We ran PBEsol on FeCo3Ni4B4 (space group Amm2) and found that its volume is 8.5 Å³/atom.

When ordered W0.5Mo0.5Te2 (space group C2/m) is calculated with rev-vdW-DF2 (remark: doubtful), the mean electron effective mass is 0.47 m_e.

When V_C^{×} in Nb3CN2 (space group P-6m2) (24-atom cell, chemical potentials of the pure elements) is calculated with PBE, the formation energy is 1.92 eV.

When BiSb3S2Te4 (space group Cm) is calculated with LDA, the shortest distance between two atoms is 2.600 Å.